## carbon (C) in Fd-3m, cubic, H–vacancy complex (H_i–Vac_C), ground-state structure at each charge state q
DD-r²SCAN results
relaxation volume ΔV_rel of the 0 charge state: 2.5 Å^3
lower bound over defect orientations of the formation energy change per unit tensile biaxial strain in the (001) plane, defect charge 0: -171 meV/%
largest (most positive or least negative) strain derivative of the formation energy among defect orientations, (001) biaxial tension, q = 0: -114 meV/%
strain derivative of the defect formation energy for uniaxial stress along [110] (tensile strain positive), charge state 0, minimum over defect orientations: -94 meV/%
strain derivative of the defect formation energy for uniaxial stress along [110] (tensile strain positive), charge state 0, maximum over defect orientations: -32 meV/%

## ruthenium aluminide (RuAl) in Pm-3m, cubic, interstitial P diffusion, highest TS for 3D diffusion, P coordination: 2 Al + 4 Ru, off-lattice host Al
r²SCAN results
remark: rough, from a coarse k-mesh
defect relaxation volume: 20.3 Å^3

## diamond cubic silicon, Ir on a lattice site (Ir_Si), ground-state structure at each charge state q
DD-r²SCAN results
remark: the spin is unsure
relaxation volume in charge state -1 with the Fermi level at the valence band maximum: -3.9 Å^3
Ω_rel for q = -1 with E_F at the conduction-band minimum: -1.2 Å^3
biaxial strain coefficient of the defect formation energy ((001) plane, tensile positive), lowest value over all orientations, charge state -1, Fermi energy at the valence-band edge: -49 meV/%
maximum dE_f/dε over defect orientations for biaxial tensile strain in the (001) plane, q = -1, E_F at the VBM: 71 meV/%
lowest slope of formation energy vs. tensile strain among defect orientations, uniaxial stress along [110], charge -1, Fermi level at the valence band maximum: -107 meV/%
maximum strain derivative of the defect formation energy over orientations, uniaxial tension along [110], charge state -1, Fermi level at the VBM: 61 meV/%

## disilicon dinitride oxide (Si2N2O) in Cmc2_1, orthorhombic, Cu in an interstitial position (Cu_i), lowest-energy structure on the migration pathway
DD-r²SCAN results
remark: not checked against measurements
relaxation volume in charge state +1 with the Fermi level at the valence band maximum: -7.1 Å^3
Ω_rel for q = +1 with E_F at the conduction-band minimum: 3.0 Å^3

## 2H-aluminum nitride, substitutional W impurity at the Al site (W_Al), ground-state structure at each charge state q
DD-r²SCAN results
remark: not checked against measurements
relaxation volume in charge state +1 with the Fermi level at the valence band maximum: 5.5 Å^3
Ω_rel for q = +1 with E_F at the conduction-band minimum: 12.5 Å^3
sensitivity of the defect formation energy to biaxial tensile strain in the (001) plane, charge state +1, electron chemical potential at the VBM: -96 meV/%
first derivative of the defect formation energy with respect to tensile strain, [100] uniaxial stress, q = +1, Fermi level pinned at the top of the valence band: -34 meV/%

## α-Ti in P63/mmc, W on Ti's site next to a vacancy of Ti, in the lowest form on its migration path
r²SCAN results
remark: a rival form or path lies close; the same calculation in PBEsol missed its lab check
defect relaxation volume: -9.1 Å^3

## zinc-blende AlAs in F-43m, interstitial H next to interstitial H, in its lowest form at each charge
r²SCAN results
remark: not checked against measurements
relaxation volume ΔV_rel of the 0 charge state: 5.0 Å^3
lower bound over defect orientations of the formation energy change per unit tensile biaxial strain in the (001) plane, defect charge 0: -37 meV/%
largest (most positive or least negative) strain derivative of the formation energy among defect orientations, (001) biaxial tension, q = 0: -19 meV/%
strain derivative of the defect formation energy for uniaxial stress along [110] (tensile strain positive), charge state 0, minimum over defect orientations: -18 meV/%
strain derivative of the defect formation energy for uniaxial stress along [110] (tensile strain positive), charge state 0, maximum over defect orientations: -9 meV/%

## theta-alumina in C2/m, monoclinic, H–H complex (H_i–H_i), ground-state structure at each charge state q
DD-r²SCAN results
remark: the pair may not be bound; not checked against measurements
relaxation volume in charge state +2 with the Fermi level at the valence band maximum: 5.4 Å^3
Ω_rel for q = +2 with E_F at the conduction-band minimum: 19.9 Å^3
sensitivity of the defect formation energy to biaxial tensile strain in the (001) plane, charge state +2, electron chemical potential at the VBM: -156 meV/%
first derivative of the defect formation energy with respect to tensile strain, [100] uniaxial stress, q = +2, Fermi level pinned at the top of the valence band: -70 meV/%

## m-hafnium oxide, substitutional Pb impurity at the Hf site (Pb_Hf), ground-state structure at each charge state q
HSE06 results
remark: not checked against measurements
relaxation volume ΔV_rel of the 0 charge state: 4.3 Å^3
biaxial strain coefficient of the formation energy, (001) plane, tensile strain positive, charge state q = 0: -58 meV/%
dE_f/dε (uniaxial stress ∥ [100], tensile ε > 0, q = 0): -20 meV/%

## 4H-silicon carbide, vacancy–N complex (Vac_C–N_C), ground-state structure at each charge state q
HSE06 results
remark: not checked against measurements
relaxation volume ΔV_rel of the 0 charge state: -2.8 Å^3
biaxial strain coefficient of the formation energy, (001) plane, tensile strain positive, charge state q = 0: 294 meV/%
strain derivative of the defect formation energy for uniaxial stress along [100] (tensile strain positive), charge state 0, minimum over defect orientations: -3 meV/%
strain derivative of the defect formation energy for uniaxial stress along [100] (tensile strain positive), charge state 0, maximum over defect orientations: 176 meV/%

## MgO in Fm-3m, Al on Mg's site, in its lowest form at each charge
r²SCAN results
remark: not checked against measurements
relaxation volume in charge state +1 with the Fermi level at the valence band maximum: -3.2 Å^3
Ω_rel for q = +1 with E_F at the conduction-band minimum: 6.6 Å^3
sensitivity of the defect formation energy to biaxial tensile strain in the (001) plane, charge state +1, electron chemical potential at the VBM: 46 meV/%
first derivative of the defect formation energy with respect to tensile strain, [110] uniaxial stress, q = +1, Fermi level pinned at the top of the valence band: 22 meV/%

## fluorite-type cobalt disilicide, substitutional Li impurity at the Co site (Li_Co)
r²SCAN results
remark: not checked against measurements
defect relaxation volume: 4.0 Å^3
strain derivative of the formation energy under tensile biaxial strain in the (001) plane: -39 meV/%
dE_f/dε (uniaxial stress ∥ [100], tensile ε > 0): -12 meV/%

## HZO (HfZrO4) in Pc, monoclinic, H–Si complex (H_i–Si_Hf), ordered phase of the alloy, minimum-energy defect configuration at each q
HSE06 results
remark: not checked against measurements
relaxation volume in charge state +1 with the Fermi level at the valence band maximum: -1.1 Å^3
Ω_rel for q = +1 with E_F at the conduction-band minimum: 0.7 Å^3
sensitivity of the defect formation energy to biaxial tensile strain in the (001) plane, charge state +1, electron chemical potential at the VBM: 3 meV/%
first derivative of the defect formation energy with respect to tensile strain, [100] uniaxial stress, q = +1, Fermi level pinned at the top of the valence band: -113 meV/%

## β-Ga2O3 in C2/m, Nb on Ga's site, in its lowest form at each charge
r²SCAN results
remark: not checked against measurements
relaxation volume in charge state +2 with the Fermi level at the valence band maximum: 5.7 Å^3
Ω_rel for q = +2 with E_F at the conduction-band minimum: 20.1 Å^3
sensitivity of the defect formation energy to biaxial tensile strain in the (001) plane, charge state +2, electron chemical potential at the VBM: -73 meV/%
first derivative of the defect formation energy with respect to tensile strain, [100] uniaxial stress, q = +2, Fermi level pinned at the top of the valence band: 9 meV/%

## zinc-blende InP in F-43m, interstitial O, in its lowest form at each charge
HSE06 results
relaxation volume ΔV_rel of the 0 charge state: 14.3 Å^3
lower bound over defect orientations of the formation energy change per unit tensile biaxial strain in the (001) plane, defect charge 0: -72 meV/%
largest (most positive or least negative) strain derivative of the formation energy among defect orientations, (001) biaxial tension, q = 0: -50 meV/%
strain derivative of the defect formation energy for uniaxial stress along [110] (tensile strain positive), charge state 0, minimum over defect orientations: -72 meV/%
strain derivative of the defect formation energy for uniaxial stress along [110] (tensile strain positive), charge state 0, maximum over defect orientations: 3 meV/%

## cassiterite (tin dioxide), substitutional P impurity at the O site (P_O), ground-state structure at each charge state q
r²SCAN results
remark: the same atoms are lower as another defect; a doubtful state; not checked against measurements
relaxation volume in charge state +3 with the Fermi level at the valence band maximum: 25.3 Å^3
Ω_rel for q = +3 with E_F at the conduction-band minimum: 51.0 Å^3
sensitivity of the defect formation energy to biaxial tensile strain in the (001) plane, charge state +3, electron chemical potential at the VBM: -413 meV/%
lowest slope of formation energy vs. tensile strain among defect orientations, uniaxial stress along [100], charge +3, Fermi level at the valence band maximum: -100 meV/%
maximum strain derivative of the defect formation energy over orientations, uniaxial tension along [100], charge state +3, Fermi level at the VBM: -65 meV/%

## cubic indium oxide, H–vacancy complex (H_i–Vac_In), ground-state structure at each charge state q
DD-r²SCAN results
remark: not checked against measurements
relaxation volume in charge state -2 with the Fermi level at the valence band maximum: 3.0 Å^3
Ω_rel for q = -2 with E_F at the conduction-band minimum: -8.4 Å^3
biaxial strain coefficient of the defect formation energy ((001) plane, tensile positive), lowest value over all orientations, charge state -2, Fermi energy at the valence-band edge: -75 meV/%
maximum dE_f/dε over defect orientations for biaxial tensile strain in the (001) plane, q = -2, E_F at the VBM: 7 meV/%
lowest slope of formation energy vs. tensile strain among defect orientations, uniaxial stress along [110], charge -2, Fermi level at the valence band maximum: -34 meV/%
maximum strain derivative of the defect formation energy over orientations, uniaxial tension along [110], charge state -2, Fermi level at the VBM: 35 meV/%

## B2 nickel monoaluminide in Pm-3m, cubic, substitutional Nb impurity at the Al site (Nb_Al)
RPBE results
remark: not checked against measurements
defect relaxation volume: 6.9 Å^3
strain derivative of the formation energy under tensile biaxial strain in the (001) plane: -44 meV/%
dE_f/dε (uniaxial stress ∥ [100], tensile ε > 0): -13 meV/%

## zircon (ZrSiO4), substitutional N impurity at the O site (N_O), ground-state structure at each charge state q
r²SCAN results
remark: not checked against measurements
relaxation volume ΔV_rel of the 0 charge state: 2.6 Å^3

## hcp Ru in P63/mmc, S on Ru's site
PBEsol results
remark: this method missed its lab check
defect relaxation volume: 0.9 Å^3
strain derivative of the formation energy under tensile biaxial strain in the (001) plane: 16 meV/%
dE_f/dε (uniaxial stress ∥ [100], tensile ε > 0): 6 meV/%

## Al5Mo in R-3c, Mo on Al's site, site of multiplicity 18 and symmetry .2
r²SCAN results
point-defect relaxation volume from a 192-site supercell calculation: 1.7 Å^3

## rhodium (Rh) in Fm-3m, cubic, interstitial H diffusion, rate-limiting transition state for 3D diffusion, H adjacent to 3 Rh
r²SCAN results
remark: rough, from a coarse k-mesh
defect relaxation volume: 3.9 Å^3

## Al3Lu in Pm-3m, cubic, Lu-on-Al antisite defect (Lu_Al)
r²SCAN results
point-defect relaxation volume from a 108-site supercell calculation: 17.0 Å^3
Q_Bader(Lu), antisite: 1.05 e

## β-Si3N4 in P63/m, C on Si's site, in its lowest form at each charge
HSE06 results
remark: not checked against measurements
relaxation volume in charge state -2 with the Fermi level at the valence band maximum: -1.9 Å^3
Ω_rel for q = -2 with E_F at the conduction-band minimum: -6.3 Å^3
sensitivity of the defect formation energy to biaxial tensile strain in the (001) plane, charge state -2, electron chemical potential at the VBM: 114 meV/%
lowest slope of formation energy vs. tensile strain among defect orientations, uniaxial stress along [100], charge -2, Fermi level at the valence band maximum: 6 meV/%
maximum strain derivative of the defect formation energy over orientations, uniaxial tension along [100], charge state -2, Fermi level at the VBM: 77 meV/%